Computed values

transition-state theory on r2SCAN+rVV10 run on a single Mo adatom on one layer of pseudomorphic Au on W(110) (remark: not checked against measurements; the added element's arrangement is assumed; the prefactor is assumed, and may be tenfold off) finished: rate per path of the adatom exchange mechanism with a surface-layer atom at 25 °C = 160 s⁻¹, rate per path of the adatom exchange mechanism with a surface-layer atom at 100 °C = 18000 s⁻¹, rate per path of the adatom exchange mechanism with a surface-layer atom at 250 °C = 3.6e+06 s⁻¹, rate per path of the adatom exchange mechanism with a surface-layer atom at 400 °C = 6.9e+07 s⁻¹
transition-state theory on RPBE with r2SCAN+rVV10's prefactor run on a single Ru adatom on Cu(100) with Al in a quarter of its top layer (remark: not checked against measurements; a lower route may have been missed; the added element's arrangement is assumed; the prefactor is assumed, and may be tenfold off) finished: rate per path of the adatom exchange mechanism with a surface-layer atom at 25 °C = 15 s⁻¹, rate per path of the adatom exchange mechanism with a surface-layer atom at 100 °C = 2800 s⁻¹, rate per path of the adatom exchange mechanism with a surface-layer atom at 250 °C = 1.1e+06 s⁻¹, rate per path of the adatom exchange mechanism with a surface-layer atom at 400 °C = 3.1e+07 s⁻¹
transition-state theory on r2SCAN+rVV10 run on a single Rh adatom on Rh(100) (remark: this method missed its lab check on barriers; the program warned about an electronic state; the prefactor is assumed, and may be tenfold off) finished: rate per path of the adatom exchange mechanism with a surface-layer atom at 25 °C = 1.3e-07 s⁻¹, rate per path of the adatom exchange mechanism with a surface-layer atom at 100 °C = 0.00098 s⁻¹, rate per path of the adatom exchange mechanism with a surface-layer atom at 250 °C = 26 s⁻¹, rate per path of the adatom exchange mechanism with a surface-layer atom at 400 °C = 7400 s⁻¹
transition-state theory on PBEsol with r2SCAN+rVV10's prefactor run on isolated Rh adatom on Ta(100) (remark: the same calculation in r2SCAN+rVV10 missed its lab check on barriers; the prefactor is assumed, and may be tenfold off) finished: rate per path of the adatom exchange mechanism with a surface-layer atom at 25 °C = 6e-24 s⁻¹, rate per path of the adatom exchange mechanism with a surface-layer atom at 100 °C = 8.8e-17 s⁻¹, rate per path of the adatom exchange mechanism with a surface-layer atom at 250 °C = 1.3e-08 s⁻¹, rate per path of the adatom exchange mechanism with a surface-layer atom at 400 °C = 0.00044 s⁻¹
transition-state theory on RPBE with PBEsol's prefactor run on Pt adatom on Pt(110) (remark: the same calculation in r2SCAN+rVV10 missed its lab check on barriers; the prefactor is assumed, and may be tenfold off) finished: rate per path of the adatom exchange mechanism with a surface-layer atom at 25 °C = 0.58 s⁻¹, rate per path of the adatom exchange mechanism with a surface-layer atom at 100 °C = 190 s⁻¹, rate per path of the adatom exchange mechanism with a surface-layer atom at 250 °C = 150000 s⁻¹, rate per path of the adatom exchange mechanism with a surface-layer atom at 400 °C = 5.8e+06 s⁻¹
transition-state theory on r2SCAN+rVV10 with RPBE's prefactor run on Co adatom (single) on Co(0001), top layer Co_3Zr in composition (remark: not checked against measurements; the added element's arrangement is assumed; the prefactor is assumed, and may be tenfold off) finished: rate per path of the adatom exchange mechanism with a surface-layer atom at 25 °C = 5e-13 s⁻¹, rate per path of the adatom exchange mechanism with a surface-layer atom at 100 °C = 5.8e-08 s⁻¹, rate per path of the adatom exchange mechanism with a surface-layer atom at 250 °C = 0.035 s⁻¹, rate per path of the adatom exchange mechanism with a surface-layer atom at 400 °C = 55 s⁻¹
transition-state theory on PBEsol with r2SCAN+rVV10's prefactor run on single Ru adatom on Mo(110) covered by one pseudomorphic Ag layer (remark: not checked against measurements; the clean slab's structure differs between functionals; the added element's arrangement is assumed; the prefactor is assumed, and may be tenfold off) finished: rate per path of the adatom exchange mechanism with a surface-layer atom at 25 °C = 0.014 s⁻¹, rate per path of the adatom exchange mechanism with a surface-layer atom at 100 °C = 10 s⁻¹, rate per path of the adatom exchange mechanism with a surface-layer atom at 250 °C = 19000 s⁻¹, rate per path of the adatom exchange mechanism with a surface-layer atom at 400 °C = 1.2e+06 s⁻¹
transition-state theory on RPBE run on Ir adatom (single) on Ir(111), top layer Ir_3Si in composition (remark: not checked against measurements; probably depends on the cell's size; the added element's arrangement is assumed; the prefactor is assumed, and may be tenfold off) finished: rate per path of the adatom exchange mechanism with a surface-layer atom at 25 °C = 1.7e+07 s⁻¹, rate per path of the adatom exchange mechanism with a surface-layer atom at 100 °C = 2.8e+08 s⁻¹, rate per path of the adatom exchange mechanism with a surface-layer atom at 250 °C = 7.4e+09 s⁻¹, rate per path of the adatom exchange mechanism with a surface-layer atom at 400 °C = 4.8e+10 s⁻¹
transition-state theory on PBEsol with r2SCAN+rVV10's prefactor run on a single Mo adatom on Au(111) (remark: the same calculation in r2SCAN+rVV10 missed its lab check on barriers; the prefactor is assumed, and may be tenfold off) finished: rate per path of the adatom exchange mechanism with a surface-layer atom at 25 °C = 90 s⁻¹, rate per path of the adatom exchange mechanism with a surface-layer atom at 100 °C = 10000 s⁻¹, rate per path of the adatom exchange mechanism with a surface-layer atom at 250 °C = 2.4e+06 s⁻¹, rate per path of the adatom exchange mechanism with a surface-layer atom at 400 °C = 4.9e+07 s⁻¹
transition-state theory on r2SCAN+rVV10 run on a single Co adatom on one layer of pseudomorphic Au on Ru(0001) (remark: not checked against measurements; a lower route may have been missed; the added element's arrangement is assumed; the prefactor is assumed, and may be tenfold off) finished: rate per path of the adatom exchange mechanism with a surface-layer atom at 25 °C = 0.012 s⁻¹, rate per path of the adatom exchange mechanism with a surface-layer atom at 100 °C = 8.9 s⁻¹, rate per path of the adatom exchange mechanism with a surface-layer atom at 250 °C = 17000 s⁻¹, rate per path of the adatom exchange mechanism with a surface-layer atom at 400 °C = 1.1e+06 s⁻¹
transition-state theory on PBEsol run on a single Mo adatom on Pd(100) (remark: the same calculation in r2SCAN+rVV10 missed its lab check on barriers; the adatom is metastable, as it's lower once it enters or rearranges the surface; functionals disagree on its spin; the prefactor is assumed, and may be tenfold off) finished: rate per path of the adatom exchange mechanism with a surface-layer atom at 25 °C = 1.1e+10 s⁻¹, rate per path of the adatom exchange mechanism with a surface-layer atom at 100 °C = 3.9e+10 s⁻¹, rate per path of the adatom exchange mechanism with a surface-layer atom at 250 °C = 1.6e+11 s⁻¹
transition-state theory on r2SCAN+rVV10 with RPBE's prefactor run on isolated Pt adatom on Ni(110) (remark: this method missed its lab check on barriers; the prefactor is assumed, and may be tenfold off) finished: rate per path of the adatom exchange mechanism with a surface-layer atom at 25 °C = 9900 s⁻¹, rate per path of the adatom exchange mechanism with a surface-layer atom at 100 °C = 430000 s⁻¹, rate per path of the adatom exchange mechanism with a surface-layer atom at 250 °C = 3.2e+07 s⁻¹, rate per path of the adatom exchange mechanism with a surface-layer atom at 400 °C = 3.5e+08 s⁻¹
transition-state theory on RPBE run on isolated Mo adatom on Al(100) (remark: the same calculation in r2SCAN+rVV10 missed its lab check on barriers; the adatom is metastable, as it's lower once it enters or rearranges the surface; functionals disagree on its spin; the prefactor is assumed, and may be tenfold off) finished: rate per path of the adatom exchange mechanism with a surface-layer atom at 25 °C = 8.6e+10 s⁻¹, rate per path of the adatom exchange mechanism with a surface-layer atom at 100 °C = 2.5e+11 s⁻¹